Within r2SCAN meta-GGA, SrPbZr3O8 in Cm (remark: doubtful) is found to have a m_e* of 1.80 m0.
Ca2HgI4 in R-3m was studied in r2SCAN meta-GGA, where its m_e* equals 0.83 m0.
Zr3Pd2Pt2As4 in Fmm2 was studied in GGA-PBEsol, where its m_e* equals 0.37 m0.
An isolated sheet of H2P2ZrO6 in P-3 (1 monolayer) was studied in rVV10, where its m_e* equals 1.07 m0.
Na3Sr3Sb2Bi in P-62m was studied in HSE06 hybrid DFT, where its m_e* equals 0.11 m0.
Within GGA-PBEsol, Cs2KRbTeSe5 in Cm is found to have a m_e* of 0.58 m0.
Within r2SCAN+D3(BJ), Mg4Se2I3Br in Cm (remark: doubtful) is found to have a m_e* of 0.40 m0.
Within HSE06+D3(BJ), BiSbSe3 in Pmn21 is found to have a m_e* of 0.32 m0.
Ti3Br5Cl in Cm was studied in r2SCAN+D3(BJ) (remark: doubtful), where its m_e* equals 1.35 m0.
La2YScO6 in P-6m2 was studied in GGA-PBEsol, where its m_e* equals 0.53 m0.
K3NaO2 in P-3m1 was studied in optB86b-vdW, where its m_e* equals 0.33 m0.
Sr4Bi2O in I4/mmm was studied in r2SCAN meta-GGA, where its m_e* equals 0.23 m0.
CsYSnCl6 in P312 was studied in HSE12s, where its m_e* equals 1.89 m0.
Within GGA-PBEsol, K2AuI3Br2 in P-1 (remark: doubtful: the gap is so narrow that the bands may be inverted) is found to have a m_e* of 0.07 m0.
An isolated sheet of AlPS4 in C2/m (3 monolayers) was studied in r2SCAN+D3(BJ), where its m_e* equals 0.47 m0.
Within r2SCAN meta-GGA, Cd2V2O7 in C2/m is found to have a m_e* of 1.53 m0.
Within GGA-PBEsol, SrBi2HfS6 in R3 (remark: doubtful) is found to have a m_e* of 0.77 m0.
NaSbSeS in P2/m was studied in GGA-PBEsol, where its m_e* equals 0.20 m0.
K3H2F in Immm was studied in HSE06 hybrid DFT, where its m_e* equals 0.66 m0.
Within GGA-PBEsol, BaSrCa2Sb2O in I4mm is found to have a m_e* of 0.14 m0.
Within rSCAN, Cs2NaScH6 in Fm-3m is found to have a m_e* of 0.93 m0.
Within GGA-PBEsol, SiGe3C4 in Amm2 is found to have a m_e* of 0.34 m0.
Within HSE06 hybrid DFT, Cs4SrCaMg2Bi4 in I-42m is found to have a m_e* of 0.13 m0.
Li2CdSiTe2Se2 in C2 was studied in rMS-RPBEl, where its m_e* equals 0.20 m0.
InAl4P2As3 in Imm2 was studied in HSE06 hybrid DFT, where its m_e* equals 0.37 m0.
Within GGA-PBEsol, NbVO5 in P4/nmm (remark: doubtful) is found to have a m_e* of 0.93 m0.
AgZn2AlSe4 in I-42m was studied in HSE06 hybrid DFT, where its m_e* equals 0.15 m0.
MgCd2SSe2 in P3m1 was studied in r2SCAN meta-GGA, where its m_e* equals 0.22 m0.
In2Al3GaTe5Se in Cm was studied in DFT-LDA, where its m_e* equals 0.23 m0.
Ca2MgS3 in Immm was studied in optB88-vdW (remark: doubtful), where its m_e* equals 0.45 m0.
Ga2SeS4 in I4/m was studied in HLE17, where its m_e* equals 0.50 m0.
Within r2SCAN meta-GGA, CaMnOS in Cmc21 (remark: not the ground state) is found to have a m_e* of 1.30 m0.